First-principles data

Hole carriers in Ag₅(PO₄)F₂ (Amm2, No. 38) was studied in HSE06 + SOC, where its 600 K Seebeck coefficient when doped to 1e+18 carriers per cubic centimeter equals 731 μV/K, its 600 K Seebeck coefficient when doped to 1e+19 carriers per cubic centimeter equals 532 μV/K, its 600 K Seebeck coefficient when doped to 1e+20 carriers per cubic centimeter equals 334 μV/K and its 600 K Seebeck coefficient when doped to 1e+21 carriers per cubic centimeter equals 139 μV/K.
Within r2SCAN and r2SCAN+rVV10, Ba2Ca2SbAsO (I4mm) is found to have a high-frequency dielectric constant of 7.78, a lattice contribution to the permittivity ε_latt of 12.2, an index of refraction of 2.79, a birefringence of 0.281, an electronic zero-frequency reflectivity R(0) of 0.223 and an electronic polarisability of 32.8 Å³ per formula unit.
Electron carriers in Ba₄ZrO₆ (R3̄c, No. 167) was studied in r2SCAN + SOC (remark: The electrons are so heavy that they may hop rather than move in bands, which the calculation assumes), where its 900 K Seebeck coefficient when doped to 1e+18 carriers per cubic centimeter equals -813 μV/K, its 900 K Seebeck coefficient when doped to 1e+19 carriers per cubic centimeter equals -615 μV/K, its 900 K Seebeck coefficient when doped to 1e+20 carriers per cubic centimeter equals -416 μV/K and its 900 K Seebeck coefficient when doped to 1e+21 carriers per cubic centimeter equals -215 μV/K.
Ba3V2O8 (R-3m) (at 300 K) was studied in r²SCAN, where its lattice thermal conductivity along the a axis equals 0.97 W/m·K, its κL along b equals 0.97 W/m·K and its lattice part of the thermal conductivity along c equals 1.1 W/m·K.
Hole carriers in Sr₃CaF₈ (I4/mmm, No. 139) was studied in r2SCAN + SOC, where its 900 K Seebeck coefficient when doped to 1e+18 carriers per cubic centimeter equals 958 μV/K, its 900 K Seebeck coefficient when doped to 1e+19 carriers per cubic centimeter equals 760 μV/K, its 900 K Seebeck coefficient when doped to 1e+20 carriers per cubic centimeter equals 562 μV/K and its 900 K Seebeck coefficient when doped to 1e+21 carriers per cubic centimeter equals 364 μV/K.
Hole carriers in VSbO₂F₆ (P1̄, No. 2) was studied in r2SCAN + SOC (remark: The holes are so heavy that they may hop rather than move in bands, which the calculation assumes), where its 300 K Seebeck coefficient when doped to 1e+18 carriers per cubic centimeter equals 772 μV/K, its 300 K Seebeck coefficient when doped to 1e+19 carriers per cubic centimeter equals 573 μV/K, its 300 K Seebeck coefficient when doped to 1e+20 carriers per cubic centimeter equals 374 μV/K and its 300 K Seebeck coefficient when doped to 1e+21 carriers per cubic centimeter equals 166 μV/K.
Within r2SCAN+rVV10, ScBr3 (R-3) (at 300 K) is found to have a median phonon mean free path for heat conduction of 16 nm, a median group velocity of heat-carrying phonons of 1.6 km/s and a median τph (heat carriers) of 9.3 ps.
orthorhombic sodium tantalum oxide (Pnma, No. 62) (T = 600 K) was studied in r²SCAN, where its median phonon mean free path for heat conduction equals 3.0 nm, its median group velocity of heat-carrying phonons equals 2.9 km/s and its median τph (heat carriers) equals 0.99 ps.
Electron carriers in Na₂Ca₂(CO₃)₃ (Amm2, No. 38) was studied in HSE06 + SOC, where its 600 K Seebeck coefficient when doped to 1e+18 carriers per cubic centimeter equals -543 μV/K, its 600 K Seebeck coefficient when doped to 1e+19 carriers per cubic centimeter equals -346 μV/K, its 600 K Seebeck coefficient when doped to 1e+20 carriers per cubic centimeter equals -162 μV/K and its 600 K Seebeck coefficient when doped to 1e+21 carriers per cubic centimeter equals -42 μV/K.
Within r²SCAN, Na₆WO₆ (R3̄, No. 148) (remark: without LO-TO splitting) is found to have a highest phonon wavenumber at q = 0 (without LO–TO splitting) of 729 cm^-1.
Electrons in Hf2ZrNi4Bi2Sb2 (I-42m) was studied in HSE06 + SOC, where its 600 K Seebeck coefficient when doped to 1e+18 carriers per cubic centimeter equals -540 μV/K, its 600 K Seebeck coefficient when doped to 1e+19 carriers per cubic centimeter equals -422 μV/K, its 600 K Seebeck coefficient when doped to 1e+20 carriers per cubic centimeter equals -237 μV/K and its 600 K Seebeck coefficient when doped to 1e+21 carriers per cubic centimeter equals -94 μV/K.
Within r2SCAN + SOC, electron carriers in barium tetragermanate-type BaSi₄O₉ (P321, No. 150) is found to have a (PF/τ)_max (300 K) of 4.2 ×10¹⁰ W/(m K² s), a (PF/τ)_max (600 K) of 14 ×10¹⁰ W/(m K² s) and a (PF/τ)_max (900 K) of 25 ×10¹⁰ W/(m K² s).
Within r2SCAN+U and HSE06, SrCr2O4 (Pmmn) is found to have a static k value of 10.
Ba3Hf2ZrO9 (P-3m1) (at 600 K) was studied in r²SCAN, where its median phonon mean free path for heat conduction equals 2.9 nm, its median group velocity of heat-carrying phonons equals 3.0 km/s and its median τph (heat carriers) equals 1.5 ps.
YCr₂Al₂₀ (Fd3̄m, No. 227) was studied in r²SCAN, where its upper limit of the phonon spectrum equals 421 cm^-1, its average phonon frequency ⟨ω⟩ equals 237 cm^-1, its equivalent Debye temperature for the first phonon frequency moment equals 456 K, its width of the largest phonon bandgap equals 12 cm^-1, its zero-point energy equals 44.2 meV per atom and its constant-volume specific heat capacity at 298 K equals 0.695 kJ/(kg K).
Within r²SCAN, MnP-type iridium monosilicide is found to have a % change in a per 1% change in cell volume of 0.16, a relative change in lattice constant b (%) for a volume expansion of 1% of 0.79 and a percentage change in lattice constant c for a volume change of 1% of 0.05.
Within r²SCAN, cubic Hf3N4 (I-43d) is found to have a valence band edge slope dE_v/dT at 300 K with fixed lattice parameters of -0.03 meV/K, a VBM ZPR (fixed lattice) of 61 meV and a valence band edge shift at 300 K (fixed lattice) of 49 meV.
Within r²SCAN, Na₃VO₃S (R3c, No. 161) is found to have an average on-site IFC (Na) of 45 N/m, an average on-site IFC (V) of 752 N/m, an average on-site IFC (O) of 235 N/m and an average on-site IFC (S) of 118 N/m.
LiMgAs (F-43m) was studied in r²SCAN, where its maximum polar LO phonon wavenumber equals 347 cm^-1.
Within r²SCAN, YIr₃B₂ (P6/mmm, No. 191) is found to have a mean linear CTE at 300 K of 8.8 ppm/°C, a fully quasi-harmonic thermal expansion coefficient at 300 K of 9.4 ppm/°C, an electronic part of the thermal expansion of 0.1 ppm/°C, a mode-averaged Grüneisen parameter ⟨γ⟩ at T = 300 K of 2.49, a (∂P/∂T)_V at 300 K of 6.7 MPa/K and a zero-point volume expansion of 0.49 % of volume.
TlSmTe2 (R-3m) was studied in r2SCAN+rVV10 and r2SCAN, where its ν of the strongest IR band equals 105 cm^-1, its intensity of the strongest IR band equals 553 km/mol, its ΣI_IR equals 801 km/mol and its maximum polar LO phonon wavenumber equals 161 cm^-1.
Within r2SCAN+U and HSE06, MnFeO(BO3) (Pnma) is found to have a ν of the strongest IR band of 1158 cm^-1, an intensity of the strongest IR band of 1575 km/mol, a ΣI_IR of 6122 km/mol and a maximum polar LO phonon wavenumber of 1401 cm^-1.
Within HSE, Ag₂SiSe₃ (Cmc2₁, No. 36) is found to have a high-frequency dielectric constant of 6.92, an index of refraction of 2.63, a birefringence of 0.131, an electronic zero-frequency reflectivity R(0) of 0.202 and an electronic polarisability of 23.0 Å³ per formula unit.
AgSnSbS₄ (Imma, No. 74) was studied in r2SCAN + SOC (remark: The undoped crystal's own electrons and holes change the coefficient by 10 μV/K or more up to 10²⁰ per cm³ at 300 K, up to 10²⁰ at 600 K and up to 10²¹ at 900 K, and the second set's often at heavier doping and lower temperature too. Those values, of which some even have their sign reversed, hang on the gap, and on giving electrons and holes the same relaxation time. r2SCAN usually makes a gap too narrow. HSE06 gives these bands a gap of 0.43 eV), where its relaxation-time-normalized electrical conductivity of the undoped crystal parallel to the a axis at 300 K equals 0.68 ×10¹⁸ per Ω m s, its relaxation-time-normalized electrical conductivity of the undoped crystal parallel to the a axis at 600 K equals 3.0 ×10¹⁸ per Ω m s, its relaxation-time-normalized electrical conductivity of the undoped crystal parallel to the a axis at 900 K equals 6.8 ×10¹⁸ per Ω m s, its b-axis electrical conductivity per relaxation time σ/τ of the undoped material at 300 K equals 0.98 ×10¹⁸ per Ω m s, its b-axis electrical conductivity per relaxation time σ/τ of the undoped material at 600 K equals 4.0 ×10¹⁸ per Ω m s and its b-axis electrical conductivity per relaxation time σ/τ of the undoped material at 900 K equals 8.2 ×10¹⁸ per Ω m s.
Within r2SCAN+rVV10, HgCd₃Te₄ (P4̄m2, No. 115) is found to have an average Hg vibrational frequency ωav of 58 cm^-1, an average Cd vibrational frequency ωav of 95 cm^-1 and an average Te vibrational frequency ωav of 108 cm^-1.
Electrons in RbZn2(BO3)Cl2 (R32) was studied in HSE06 + SOC, where its 300 K Seebeck coefficient when doped to 1e+18 carriers per cubic centimeter equals -401 μV/K, its 300 K Seebeck coefficient when doped to 1e+19 carriers per cubic centimeter equals -210 μV/K and its 300 K Seebeck coefficient when doped to 1e+20 carriers per cubic centimeter equals -67 μV/K.
Within r²SCAN, Hf₇ZrO₁₆ (P1̄, No. 2) is found to have an rms displacement of Hf along the a axis at 298 K of 0.051 Å, an rms displacement u_rms of Hf along [010] at T = 298 K of 0.051 Å, a √⟨u_c²⟩ of Hf at 298 K of 0.052 Å, an rms displacement of Zr along the a axis at 298 K of 0.053 Å, an rms displacement u_rms of Zr along [010] at T = 298 K of 0.052 Å and a √⟨u_c²⟩ of Zr at 298 K of 0.053 Å.
Within r²SCAN, SrPt(BO₃)₂ (R3̄, No. 148) is found to have a phonon free energy at 50 K of 98 meV per atom, a phonon free energy at 100 K of 97 meV per atom, a phonon free energy at 200 K of 89 meV per atom, a phonon free energy at 298 K of 76 meV per atom, a phonon free energy at 600 K of 4 meV per atom and a phonon free energy at 1000 K of -141 meV per atom.
Within r²SCAN, Co₂PdTe₄ (Fd3̄m, No. 227) is found to have an electron-phonon resistivity at 300 K of 49 μΩ-cm.
Within r²SCAN, CsSc5S8 (C2/m) (at 600 K) is found to have a frequency ω at which the normalized cumulative κL reaches 50% of 84 cm^-1 and a frequency ω at which the normalized cumulative κL reaches 90% of 212 cm^-1.
Within HSE06 + SOC, electron carriers in BaSr₃Si₂ (Pmc2₁, No. 26) is found to have a 600 K Seebeck coefficient when doped to 1e+18 carriers per cubic centimeter of -417 μV/K, a 600 K Seebeck coefficient when doped to 1e+19 carriers per cubic centimeter of -236 μV/K and a 600 K Seebeck coefficient when doped to 1e+20 carriers per cubic centimeter of -92 μV/K.
Within r²SCAN, BaBiAsO₆ (P312, No. 149) (T = 600 K) is found to have a 50% thermal conductivity accumulation frequency at 100 nm grain size of 59 cm^-1 and a 90% thermal conductivity accumulation frequency at 100 nm grain size of 164 cm^-1.